Computed values

Task: estimate the PET-OMat-S (machine-learned potential) result for GeBi$_{2}$S$_{2}$Te$_{2}$ [#44].
Answer: lowest optical phonon at the zone centre (negative if imaginary) -86.57 cm⁻¹

Task: estimate the SevenNet-l3i5 (machine-learned potential) result for CuZn$_{2}$O$_{3}$ (copper zinc oxide) [#44].
Answer: lowest optical phonon at the zone centre (negative if imaginary) 77.18 cm⁻¹

Q: What does GGA-PBE give for Li$_{2}$ZnNb$_{2}$O$_{7}$ (lithium zinc niobium oxide) [#139]?
A: The lowest optical phonon at the zone centre (negative if imaginary) is -201.8 cm⁻¹.

Q: What does PBE+D3(BJ) give for Hg$_{2}$AsCl [#156]?
A: The lowest optical phonon at the zone centre (negative if imaginary) is 13.44 cm⁻¹.

Task: estimate the PET-OMat-S (machine-learned potential) result for niobium phosphide (NbP) [#187].
Answer: lowest optical phonon at the zone centre (negative if imaginary) 340.6 cm⁻¹

Task: estimate the GGA-PBEsol result for a sheet of HfSSe (-1% biaxial strain in its plane).
Answer: lowest optical phonon at the zone centre (negative if imaginary) 106.6 cm⁻¹

Q: What does MACE-MPA-0+D3(BJ) (machine-learned potential) give for InGaS$_{2}$ (indium gallium sulfide) [#187]?
A: The lowest optical phonon at the zone centre (negative if imaginary) is 22.67 cm⁻¹.

Q: What does r²SCAN give for Mg$_{2}$HfZrO$_{6}$ (magnesium hafnium zirconium oxide) [#123]?
A: The lowest optical phonon at the zone centre (negative if imaginary) is -263.7 cm⁻¹.

Q: What does rev-vdW-DF2 give for WMoSTe$_{3}$ [#156] ((0001) biaxial strain, ε = -2%)?
A: The lowest optical phonon at the zone centre (negative if imaginary) is 27.31 cm⁻¹.

Q: What does rVV10 give for 2H-tungsten disulfide [#194] (under biaxial strain of +3% in the (0001) plane, other dimensions fixed)?
A: The lowest optical phonon at the zone centre (negative if imaginary) is 20.74 cm⁻¹.

Task: estimate the GGA-PBEsol result for PbSi$_{2}$N$_{4}$ [#11].
Answer: lowest optical phonon at the zone centre (negative if imaginary) 16.37 cm⁻¹

Task: estimate the GGA-PBE result for Ge$_{5}$Si$_{3}$ [#156].
Answer: lowest optical phonon at the zone centre (negative if imaginary) 51.77 cm⁻¹

Task: estimate the CHGNet 0.3.0 (machine-learned potential) result for MgZn5Se3Te3 [P3m1].
Answer: lowest optical phonon at the zone centre (negative if imaginary) 10.97 cm⁻¹

Q: What does MACE-MPA-0 (machine-learned potential) give for a 2D slab of WMoTe$_{4}$ (tungsten molybdenum telluride)?
A: The lowest optical phonon at the zone centre (negative if imaginary) is 67.51 cm⁻¹.

Q: What does GGA-PBEsol give for TiB2 [P6/mmm] (on the lattice of HfB2)?
A: The lowest optical phonon at the zone centre (negative if imaginary) is 365.8 cm⁻¹.

Task: estimate the PET-MAD-S 1.6+D3(BJ) (machine-learned potential) result for a 2D slab of BiSbSe$_{3}$ (both in-plane lattice constants changed by +2.4%).
Answer: lowest optical phonon at the zone centre (negative if imaginary) 40.63 cm⁻¹